First-principles data

AgGaGeSe4 (I-4); LDA; electron effective mass m* 0.11 m_e
tetragonal ScIrGa5 (P4/mmm); r2SCAN; atomic volume 17.0 A^3/atom
tetragonal Sc4HfTaCo6 (I4/mmm); HSE06; atomic volume 16.1 A^3/atom
orthorhombic NbHfAl (Imma); OFR2; atomic volume 18.5 A^3/atom
trigonal RaCaPd2O6 (P3m1); HSE06 (remark: doubtful: the cell is unstable against strain in DFT); elastic constant C11 97.90 GPa; elastic constant C12 23.54 GPa; elastic constant C13 14.86 GPa; elastic constant C33 228.5 GPa; elastic constant C44 -24.08 GPa
WV2C3 (Cm); r2SCAN+SOC; DOS near EF (about ±0.2 eV) 0.780 states/eV per atom
monoclinic PtNiSe4 (P2/m); M06-SX; calculated electronic band gap 0.00 eV
tetragonal Sc3Ni2Ga (P4/mmm); PBEsol; elastic constant C33 148.6 GPa; elastic constant C44 60.01 GPa; Drude plasma energy ħω_p averaged over directions 4.816 eV; Drude plasma frequency for light polarized in the basal plane 5.136 eV; free-carrier plasma energy in the c direction 4.104 eV; product of resistivity and electron mean free path, averaged over directions 10.23 10⁻¹⁶ Ω m²
cubic HfNiCuIn (F-43m); LDA; atomic volume 14.7 A^3/atom
cubic Mo6AlGe (Pm-3); LDA; vL (polycrystal) 6.805 km s⁻¹; transverse acoustic velocity vT in polycrystalline form 3.760 km s⁻¹; Debye characteristic temperature from elastic data 510.8 K
hexagonal Nb4GeC2Sb (P-6m2); LAK; calculated electronic band gap 0.00 eV
orthorhombic VMoIrCu (Pmmm); r2SCAN+SOC; enthalpy of formation -0.14 eV per atom
tetragonal Fr2RbH3 (I4/mmm), (100)-plane biaxial strain: -3%; PET-MAD-S 1.6 (machine-learned potential); energy relative to the unstrained structure 4.862 meV atom⁻¹; direction-averaged in-plane stress σip (positive for tension) -0.849 GPa
monoclinic Sr2CrNbO6 (C2/m); HSE12 (remark: not the ground state); lowest zone-center optical phonon frequency (negative if imaginary) 28.06 1/cm
trigonal RhPt2Ge2 (P-3m1); PBEsol; calculated electronic band gap 0.00 eV
MgHgSn2As3P (P1), +2.25% biaxial strain in the (001) plane; PBEsol; atomic volume 27.5 A^3/atom
monoclinic YBS3 (C2/m); r2SCAN+D3(BJ)-ATM+SOC; enthalpy of formation -1.42 eV per atom
ScO2 (P-1), +3% uniaxial strain along [001]; r2SCAN+D3(BJ); DOS near EF (about ±0.2 eV) 0.303 states/eV per atom; energy relative to the unstrained structure 4.172 meV atom⁻¹; σ_uniaxial (tensile > 0) 4.121 GPa
ScGaWO6 (P-31c), on the lattice of ScInWO6; r2SCAN; lowest zone-center optical phonon frequency (negative if imaginary) -99.75 1/cm
LaNiRuSi2 (I-4m2); HSE06; lowest zone-center optical phonon frequency (negative if imaginary) 139.1 1/cm
tetragonal Cd5S3Se2 (I-4m2), under uniaxial strain of -2% in the [001] direction; SevenNet-l3i5 (machine-learned potential) (remark: without LO-TO splitting); ω_max(Γ) 256 1/cm
rhombohedral K3Ag3Sb2 (R-3m); PBEsol; electron effective mass m* 0.24 m_e
monoclinic AgAu3Sn (Cm); r2SCAN; mean separation ⟨d⟩ between silver and its 12 closest neighbors 2.973 Å; mean separation ⟨d⟩ between gold and its 12 closest neighbors 2.974 Å
orthorhombic In3ScAl2Sb6 (Pmm2); LDA; calculated electronic band gap 0.46 eV
LiHg2TlSe2O2 (C2); HSE06; enthalpy of formation -0.53 eV per atom
tetragonal Y3Ru2Au (P4/mmm), under uniaxial strain of +3% in the [100] direction; PET-OMAD-S (machine-learned potential); energy relative to the unstrained structure 6.642 meV atom⁻¹; σ_uniaxial (tensile > 0) 3.507 GPa
Zn7S6Se (R3m); PBEsol; enthalpy of formation -0.80 eV per atom
rhombohedral Hf2SbS (R3m); PBEsol; product of resistivity and electron mean free path, averaged over directions 11.77 10⁻¹⁶ Ω m²; bulk resistivity × MFP, basal plane 11.84 10⁻¹⁶ Ω m²; ρλ product along [001] 11.63 10⁻¹⁶ Ω m²; polycrystalline Poisson's ratio ν (Hill average) 0.295; vL (polycrystal) 4.436 km s⁻¹; transverse acoustic velocity vT in polycrystalline form 2.390 km s⁻¹
orthorhombic GaAl2N3 (Imm2), under uniaxial strain of -0.75% in the [001] direction; r2SCAN; unit-cell parameter a 3.130 Å; lattice parameter b 9.389 Å; c-axis length 4.376 Å; density 4.280 g/cm³; average distance from each atom to its closest neighbor 1.895 Å; shortest bond length from Ga to its first coordination sphere 1.946 Å
trigonal Ti3AlCN (P-3m1); PBEsol; enthalpy of formation -1.17 eV per atom
monoclinic Ge3SSeTe (Cm); PBE0-1/3 (remark: doubtful: it relaxed to a cell whose proportions differ from the given one's by over 8%); atomic volume 24.4 A^3/atom
rhombohedral BeMg4S3Te2 (R3m); HSE06; calculated smallest direct gap 2.005 eV